| crystal | space group | case | functional | vibrational energy ħω of Ar in the fixed host (lowest of three modes) [meV] | vibrational energy ħω of Ar in the fixed host (middle of three modes) [meV] | vibrational energy ħω of Ar in the fixed host (highest of three modes) [meV] |
|---|---|---|---|---|---|---|
| TiSi2 | Cmcm | Ar migration by the interstitial mechanism, on the way Ar takes a site of Si and pushes that atom out, at the highest saddle for diffusion in three dimensions, Ar next to 3 Ti and 4 Si, host Si displaced off the lattice sites | DFT (r2SCAN) | 37 | 40 | 48 |
| titanium (Ti) | P6₃/mmc | vacancy-trapped argon, argon with 12 Ti in its first coordination shell | DFT (r2SCAN) | 9 | 12 | 13 |